Calculated properties

Crystal  System  Theory  Remark  Excess energy per surface area (mean of both faces, relative to the crystal and free HF and H2O at 0 K) [J/m²]  Energy relative to the bulk monoclinic (P21/c) phase and free HF and H2O at 0 K [meV per cation]
Pca2_1 ZrO2 (011) slab in vacuum (8 cation layers)  top and bottom surfaces each losing 3 O per 38 Å² cell and gaining 2 F per O lost, polar direction c  PBEsol on r²SCAN+rVV10 geometries  not checked against measurements; includes the effect of the field from its faces' net charge  -0.607  -126.8